DFT results

| crystal | space group | system | functional | result |
|---|---|---|---|---|
| YFI₂ | P6₃/mmc, No. 194 | - | HSE06+D3 | lowest optical-branch frequency at the BZ center (negative for an imaginary mode) 11.52 cm-1 |
| zinc molybdenum oxide (Zn₃MoO₆) | R3, No. 146 | (0001) in-plane biaxial strain of +2% | r²SCAN+D3(BJ)-ATM | strain-induced change in total energy 7.284 meV atom⁻¹; mean biaxial stress (tension positive) 4.834 GPa |